DFT results

formula & symmetry & theory & result \\
\hline
monoclinic In$_4$GaBi$_3$ & C2/m & r²SCAN+rVV10 & imaginary part of the dielectric constant due to interband transitions at 0.5 eV 166; imaginary part of the dielectric constant due to interband transitions at 0.75 eV 113; imaginary part of the dielectric constant due to interband transitions at 1 eV 79; imaginary part of the dielectric constant due to interband transitions at 1.25 eV 54; imaginary part of the dielectric constant due to interband transitions at 1.5 eV 39; imaginary part of the dielectric constant due to interband transitions at 2 eV 24 \\
rhombohedral AmCm$_4$O$_{10}$ & R$\bar{3}$m & r2SCAN & ΔH$_f$ (incl. SOC) -3.119 eV per atom; density of states at the Fermi energy including spin-orbit interaction 0.49 per eV per atom \\
trigonal Rb$_3$Cd$_2$MnCl$_9$ & P$\bar{3}$m1 & r²SCAN+U+rVV10 & calculated band gap 2.45 eV \\
Ti3Rh2Pt & Cmmm & r2SCAN & number of electrons in occupied 3d states per Ti atom 2.8; barycentre of the filled part of the Ti 3d band referenced to the Fermi energy -2.26 eV; number of electrons in occupied 4d states per Rh atom 8.3; barycentre of the filled part of the Rh 4d band referenced to the Fermi energy -3.15 eV; number of electrons in occupied 5d states per Pt atom 8.9; barycentre of the filled part of the Pt 5d band referenced to the Fermi energy -4.31 eV \\